First-principles data

Crystal & Symmetry & Theory & Result \\
\hline
rhombohedral RuCu₂Br₆ & R3̄, no. 148 & rVV10 & isotropic shear modulus μ (Hill approximation) 10.31 GPa; Hill-averaged Young's modulus 27.72 GPa; single-crystal elastic constant C11 61.08 GPa; single-crystal elastic constant C12 37.12 GPa; single-crystal elastic constant C13 15.60 GPa; single-crystal elastic constant C33 32.91 GPa \\
monoclinic ZrHgAg₂STe₃ & Cm, no. 8 & DFT (PBEsol) & isotropic shear modulus μ (Hill approximation) 6.13 GPa; Hill-averaged Young's modulus 17.31 GPa; Poisson's ratio from the Hill-averaged bulk and shear moduli 0.411; vL (polycrystal) 2.510 km s⁻¹; polycrystalline shear wave velocity 0.977 km s⁻¹; Debye characteristic temperature from elastic data 106.4 K \\